Calculated properties

HfCuSi2 (space group P4/nmm), (111) surface
functional: r²SCAN
γ<sub>surf</sub>: 1.6 J/m²

P6/mmm MgB<sub>2</sub>(10-11)/Im-3m V(100) junction
functional: r2SCAN+rVV10
W<sub>sep</sub>: 4.09 J/m²
shortest interatomic distance across the interface: 2.10 Å
contact potential difference (CPD): -0.260 eV

Fm-3m PbSe(100)/Fd-3m ZnAl<sub>2</sub>S<sub>4</sub>(100) junction
functional: r2SCAN+rVV10
W<sub>sep</sub>: 0.282 J/m²
shortest interatomic distance across the interface: 2.40 Å
interface dipole (ID): -1.08 eV

P6/mmm CoSn(0001)/Pnma GeSe(100) junction
functional: r2SCAN+rVV10
shortest interatomic distance across the interface: 2.28 Å
interface dipole (ID): 0.563 eV

Cmce P(010)/Aem2 Bi<sub>2</sub>TeO<sub>5</sub>(100) junction
functional: r2SCAN+rVV10
W<sub>sep</sub>: 0.332 J/m²
shortest interatomic distance across the interface: 3.08 Å
interface dipole (ID): -0.0539 eV

Ga<sub>2</sub>GeSe (space group I-42d)
functional: HSE06
computed energy band gap: 1.3 eV

Pa-3 SrN<sub>2</sub>O<sub>6</sub>(100) deposited on Fd-3m MgAl<sub>2</sub>O<sub>4</sub>(100)
functional: r2SCAN+rVV10 with HSE06 band edges
valence band discontinuity ΔE<sub>v</sub> (positive if higher in SrN<sub>2</sub>O<sub>6</sub>): -0.326 eV
conduction band discontinuity ΔE<sub>c</sub> (positive if higher in SrN<sub>2</sub>O<sub>6</sub>): -1.81 eV

Ti<sub>6</sub>C<sub>5</sub> (space group C2/m)
functional: r²SCAN
formation energy per atom: -1.0 eV per atom

two-layer TaPd<sub>2</sub>Te<sub>2</sub>
functional: r2SCAN+rVV10
normal stiffness: 46.6 GPa/nm
shear stiffness: 14.3 GPa/nm
interlayer gap between outermost atomic planes: 3.30 Å

F-43m InAs(110) on Pnma CaTiO3(100)
functional: r2SCAN+rVV10 with HSE06 band edges
valence band discontinuity ΔE<sub>v</sub> (positive if higher in InAs): 2.69 eV
conduction band discontinuity ΔE<sub>c</sub> (positive if higher in InAs): -0.950 eV

AlOCl on MoSi2N4
functional: r2SCAN+rVV10 with HSE06 band edges
conduction band discontinuity ΔE<sub>c</sub> (positive if higher in AlOCl): 2.15 eV

I4/mcm Mo<sub>2</sub>B(001)/Fm-3m Cu(100) junction, lattice match 3
functional: r2SCAN+rVV10
W<sub>sep</sub>: 3.92 J/m²
shortest interatomic distance across the interface: 2.00 Å
contact potential difference (CPD): 0.547 eV

PtSi on InP(110)
functional: r²SCAN
interfacial energy: 0.792 J/m²

C2/m Y<sub>2</sub>Si<sub>2</sub>O<sub>7</sub>(010) with a Fm-3m TiN(100) overlayer
functional: r2SCAN+rVV10 with HSE06 band edges
remark: this method failed a lab check: a barrier's change between two metals on one substrate
electron Schottky barrier: 2.46 eV
hole Schottky barrier: 4.16 eV

β-AlGaO<sub>3</sub>/β-Al<sub>0.5</sub>In<sub>0.25</sub>Ga<sub>1.25</sub>O<sub>3</sub> heterostructure, (010) orientation, at the in-plane lattice constant of β-AlGaO<sub>3</sub>
functional: a dielectric-dependent hybrid + spin-orbit coupling
remark: this method failed a lab check: barrier for holes
valence band discontinuity ΔE<sub>v</sub> (positive if higher in β-AlGaO<sub>3</sub>): -0.185 eV

Ge<sub>3</sub>Te<sub>2</sub>Se (space group P3m1)
functional: derived from HSE06 and from an estimate of the branch point (r2SCAN+rVV10)
shifted BPE referenced to the bottom of the conduction band: -1.007 eV